Computed values

[LDA] Zr4SnC2Sb (P-6m2): density of states within about 0.2 eV of the Fermi level = 0.505 states/eV per atom